Simulation summary

Crystal & Symmetry & Case & Theory & Remark & Mean Fermi velocity ⟨v_F⟩ [10⁵ m/s] \\
\hline
Sr2Sc & I4/mmm & - & HISS & - & 2.047 \\
AlPt & P4/mmm & - & HSE06 & doubtful & 11.44 \\
VPt3 & Pm-3m & +1% uniaxial strain along [111] & MN15-L & doubtful & 2.930 \\
hcp Al & - & +1.6% uniaxial strain along [0001] & GW (G0W0 from PBEsol) & - & 14.72 \\
CaRhP & P-6m2 & - & WC & - & 4.743 \\
BaCa2Mg & Fm-3m & - & SCAN & doubtful & 3.586 \\
HfTaAl2 & P4/mmm & - & optB88-vdW & doubtful & 5.137 \\
MgZrNi2 & Amm2 & - & PBEsol & doubtful & 2.948 \\